Calculated properties

When an O atom (neighbours Ga at 2.12 Å (which has 5 O), In at 2.12 Å (6 O), In at 2.17 Å (5 O), In at 2.18 Å (4 O); 3.75 Å from the defect) at an O vacancy holding one H (charge 0; as H on metal; the missing O was bonded to 4 In; nearest metals In at 2.1 Å, In at 2.2 Å, In at 2.6 Å, In at 2.7 Å and Ga at 3.6 Å) in reduced-density amorphous InGaZnO<sub>4</sub> (ρ = 5.53 g cm⁻³) is calculated with r²SCAN (remark: a learned potential made the glass; this form is never the stable one in HSE06), the local s spin magnetization inside the PAW sphere is 0.004 electrons and the n<sub>p</sub>↑ − n<sub>p</sub>↓ within the atomic PAW sphere is 0.053 electrons.